Calculated properties

an O vacancy with added F near the interface of amorphous Al2O3 on amorphous SiO2, 0.5 Å into the amorphous SiO2 from interface 1 by HSE06 (remark: one site in one model; not checked against measurements) -> energy gain on capture of a free F atom (positive if bound) without change of the charge state 0 3.71 eV
•N≡Ga3 dangling bond with an added F, near the interface of Si3N4 on polar-face GaN, 1.0 Å into the GaN from interface 2, the N face, (000-1), of GaN against Si3N4 by HISS (remark: one site in one model; the site was built around H, so may be tight; a lower structure may be missing; a nearby site is lower; a lower state of another sort isn't counted; not checked against measurements) -> energy gain on capture of a free F atom (positive if bound) without change of the charge state 0 1.99 eV, binding energy relative to an isolated F atom (positive if bound) with the Fermi level at the valence band maximum of GaN 1.99 eV
O-site N with added F close to the a-SiO2/a-InGaZnO4 interface, 1.3 Å into the amorphous InGaZnO4 from interface 1 by HISS (remark: one site in one model; its depth differs with its charge; not checked against measurements) -> energy gain on capture of a free F atom (positive if bound) without change of the charge state -1 3.04 eV, energy required to remove the F atom to a free atom, with the Fermi level at the CBM of amorphous InGaZnO4 3.52 eV
O dangling bond (backed by one Si) with added F near the interface of SiO2 on Si(001) (model 3), 5.4 Å into the amorphous SiO2 from interface 1 by HSE06 (remark: one site in one model; the site was built around H, so may be tight; a lower structure may be missing; the passivant doesn't stay bonded at the defect; the defect moves or rebonds away from this site; not checked against measurements) -> energy gain on capture of a free F atom (positive if bound) without change of the charge state -1 2.34 eV, energy required to remove F as a free atom with E_F at the top of the Si valence band 2.34 eV, fluorine binding energy referenced to the free atom for a Fermi level in the middle of the silicon band gap (positive when bound) 2.34 eV, fluorine binding energy referenced to the free atom for a Fermi level at the silicon conduction band edge (positive when bound) 2.34 eV